Simulation summary

α-Al2O3 (R-3c), N on O's site next to a vacancy of O, charge +1; r²SCAN (remark: such values missed their lab check); initial-state O 1s core-level shift ΔE_B with respect to the perfect crystal for the atom at 3.4 Å from the defect centre 0.73 eV; initial-state O 1s core-level shift ΔE_B with respect to the perfect crystal for the atom at 3.5 Å from the defect centre 0.77 eV; initial-state ΔE_B(O 1s), defective minus perfect crystal, for a single atom 3.6 Å from the defect centre (lower signed value of 2 site types there) 0.21 eV; initial-state ΔE_B(O 1s) w.r.t. perfect crystal (one atom at r = 3.6 Å from defect center, higher-valued of 2 site types at this r) 0.62 eV; initial-state O 1s core-level shift ΔE_B with respect to the perfect crystal for the atom at 4.0 Å from the defect centre 0.64 eV; initial-state O 1s core-level shift ΔE_B with respect to the perfect crystal for the atom at 4.8 Å from the defect centre 0.66 eV
HfZrO4 (hafnium zirconium oxide) (Pc), vacancy–N defect pair (VO–NO), orthorhombic (polar), alternately stacked (001) planes of Hf and Zr, defect charge +3, first site: O–Hf 2.04–2.14 Å (×2) and O–Zr 2.17 Å (×1), second site: O–Zr 2.03–2.16 Å (×2) and O–Hf 2.13 Å (×1); r²SCAN (remark: such values missed their lab check); initial-state O 1s core-level shift ΔE_B with respect to the perfect crystal for the atom at 1.9 Å from the defect centre 2.68 eV; initial-state O 1s core-level shift ΔE_B with respect to the perfect crystal for the atom at 2.3 Å from the defect centre 0.72 eV; initial-state O 1s core-level shift ΔE_B with respect to the perfect crystal for the atom at 3.0 Å from the defect centre 0.38 eV; initial-state O 1s core-level shift ΔE_B with respect to the perfect crystal for the atom at 3.1 Å from the defect centre 0.99 eV; initial-state O 1s core-level shift ΔE_B with respect to the perfect crystal for the atom at 3.2 Å from the defect centre 0.75 eV; initial-state ΔE_B(O 1s), defective minus perfect crystal, for a single atom 3.3 Å from the defect centre (lower signed value of 2 site types there) 0.47 eV